Calculated properties

Within r²SCAN, the (310) surface plane of ThCu$_4$Al$_8$ (#139) is found to have an E$_{surf}$ of 1.28 J m-2.

Within r²SCAN, HfSnO$_4$ (#13) (temperature: 300) is found to have a κ$_L$ along c at 300 K (r2SCAN-BTE) of 17.91 W/(m K).

Within r²SCAN, Eu$_2$AsCl (#166) is found to have a bulk modulus B$_0$ of 33 GPa.

Within r2SCAN with independent particles and HSE06's gap, where absorption reaches 1 per μm, Hg$_2$CdTe$_3$ (#9) is found to have a threshold energy hν for an absorption coefficient of 1 per micron of 0.62 eV.

Within r2SCAN+rVV10, Cs3Ag3P2 (R-3m) is found to have a bulk modulus B$_0$ of 26 GPa.

Within r²SCAN, Zr$_8$C$_3$O$_2$ (#12) is found to have a phonon-limited resistivity at 300 K along the most conductive direction (r2SCAN, with any spin-orbit correction) of 63.43 μΩ·cm.

The (100) surface plane of SrPtIn$_4$ (#63) was studied in r2SCAN+rVV10, where its E$_{surf}$ equals 0.99 J m-2.

alpha-strontium metatantalate was studied in r²SCAN, where its phonon mean free path at 50% cumulative lattice thermal conductivity at 300 K (BTE, r2SCAN) equals 18.5 nm and its four-phonon contribution to the total scattering rate of heat-carrying phonons at 300 K (BTE, r2SCAN) equals 4.9 %.

Within r2SCAN+rVV10, Au$_4$HgIn$_3$ (#25) is found to have a net spin moment of 0.00 μB per atom.

Within r²SCAN, Ti$_5$Ge$_3$ (#193) is found to have a signed spin polarisation of the current (majority +, minority −) of 0.00 %, a lowest plasma frequency ω$_p$ along any direction of 2.12 eV, a largest plasma energy ħω_p along any direction of 2.91 eV, a product of bulk resistivity and electron mean free path of 23.3 10⁻¹⁶ Ω m², a resistivity–mean free path product along the most favorable axis of 16.7 10⁻¹⁶ Ω m² and a ρλ along the worst axis of 29.0 10⁻¹⁶ Ω m².

Within a fit to the RPA's screening (on r2SCAN's bands), BaY2O4 (Pnma) is found to have an inverse screening length of 1.40 Å⁻¹.

Within r²SCAN, sphalerite (zinc monosulfide) is found to have a net spin moment of 0.00 μB per atom.